DFT results

formula, system, theory, remark, E_rel (reference: AbC AbC stacking) [meV per unit cell], van der Waals gap (distance between facing atomic planes) [Å], wavenumber of the rigid-layer shear mode [cm⁻¹], LB mode frequency (rigid-layer approximation) [cm⁻¹]
"bilayer SnS2 (parallel, AbC BcA stacking)", "anion positions in capital letters, lowest atomic plane first", DFT-LDA, not checked against measurements, 21.50, 2.899, 17.9, 32.8